Within transition-state theory on r²SCAN+rVV10, the reaction [C2F3O2]* + MoO2Cl2 → Cl* + [C2F3O2]MoO2Cl at a full inhibitor layer of CF3COOH (bound by CF3COOH + OH* → C2O2F3* + H2O; 3.4 per nm²), less one molecule per cell, on a-SiO2 slab with 4.1 surface OH per nm² (supercell area 1.45 nm², p_gas = 10 Pa) (remark: not checked against measurements; an unconfirmed saddle; one patch of a glass that a learned potential made; the slab has a lower form; with estimated vibrations) is found to have a log10 of the net turnover frequency in s⁻¹ at 250 °C, neglecting competing reactions of -9.1, a log10 of the net turnover frequency in s⁻¹ at 400 °C, neglecting competing reactions of -7.3 and a log10 of the net turnover frequency in s⁻¹ at 550 °C, neglecting competing reactions of -6.1.

a free-standing (010) slab of polar orthorhombic (Pca21) ZrO2 with 6 cation layers (polar c axis, coverage of 1 HCl per 27 Å² on each face) was studied in r²SCAN+rVV10 (remark: not checked against measurements), where its in-plane surface stress τ in the direction of the 5.08 Å cell vector (positive in tension) equals -1.71 N/m, its in-plane surface stress normal to the 5.08 Å lattice vector (positive = tensile) equals -0.29 N/m and its surface shear stress magnitude along the 5.08 Å cell vector equals 0.00 N/m.